DFT results

[GGA-PBEsol] KNa4CuO2Se (P4/mmm): direction-averaged n(0) = 1.909